Calculated properties

Calculations on niobium tungsten sulfide (NbWS4) in #8 with vdW-DF-C09 (remark: doubtful: it includes the strain energy of another functional's geometry) yield a formation energy from the elements of -1.2 eV per atom.
With DFT (PBEsol), we obtain for Na2TeCl3Br3 in #160 a frequency of the lowest Γ-point optical mode (negative values denote imaginary frequencies) of -56.26 cm⁻¹.
Calculations on ZrPCl in P3m1 (+1.2% biaxial strain in the (0001) plane) with DFT-LDA yield a frequency of the lowest Γ-point optical mode (negative values denote imaginary frequencies) of 142.3 cm⁻¹.
With DFT (PBE), we obtain for La2Mn3Ag9 intermetallic in #21 a net magnetization of 0.3 Bohr magnetons per atom.